Calculations on the (110) surface of LaNiSb in F-43m (ending in LaNiSb over LaNiSb, from the bulk band edges) with r²SCAN yield an ionization potential of 3.38 eV.
Calculations on the (001) surface of BaSm2PtO5 in No. 127 (terminated by a half-occupied layer of O over Sm2O and, on the other side, terminated by a half-occupied layer of O over BaPt) with r²SCAN yield a mean surface energy of 1.54 J/m², an empty surface states below conduction bottom of 1.68 eV and a mean tensile surface stress averaged over directions of -0.1 N/m.